Simulation summary

Within HSEsol, PdAs2 in C2/c is found to have a calculated minimum direct energy gap of 0.99 eV, a mass density of 7.40 g/cc and an energy relative to competing phases of 6 meV/atom. Experimentally, PdAs2 (pyrite, Pa-3) has a density of 7.94 g/cm³ (298 K).
Within r²SCAN+rVV10, ordered Ge3Sb1.5As0.5 in No. 6 (temperature: 300) is found to have a r2SCAN-BTE phonon thermal conductivity at 300 K, maximised over all directions of 20.07 W/(m K), a Tr(κ_L)/3 of the isotopically pure material at 300 K (BTE, r2SCAN functional) of 10.95 W/(m K), a relative weight of four-phonon processes in the scattering of heat-conducting phonons at 300 K (r2SCAN Boltzmann transport) of 8.0 %, a cutoff MFP giving half of the total lattice thermal conductivity at 300 K by the BTE with the r2SCAN meta-GGA of 110.0 nm, a lattice thermal conductivity along the a axis at 300 K from the Boltzmann transport equation with r2SCAN of 9.66 W/(m K) and a lattice contribution to the thermal conductivity along b at 300 K (Boltzmann transport, r2SCAN meta-GGA) of 20.07 W/(m K).